reaction N2H4* + O* → NH2NH* + OH* on Mo(110) precovered with 6.2 O per nm², 1.12 nm² cell by optB88-vdW//rev-vdW-DF2 (remark: not checked against measurements) → surface reaction energy ΔE, each adsorbate in its own cell -0.50 eV
the reaction Zn(C2H5)* + RuF5* → Zn(C2H5)F* + RuF4* on Ru(0001) by r2SCAN+rVV10//rev-vdW-DF2 (remark: this method puts whole depositions too far uphill) → surface reaction energy ΔE, each adsorbate in its own cell -0.39 eV
amorphous SiO2 with 4.1 OH per nm², reaction O-H* + O-AlMe(OiPr)* → (O)2Al(OiPr)* + CH4 (later ligand exchange; following O-H* + AlMe2(OiPr) → O-AlMe(OiPr)* + CH4; the grafted Al is bonded to one O and one OH of the surface), 1.45 nm² cell by ωB97M-V//r2SCAN+rVV10 with a CCSD(T) cluster correction (remark: not checked against measurements; one patch of a glass that a learned potential made) → reaction energy ΔEr to the isolated products -0.12 eV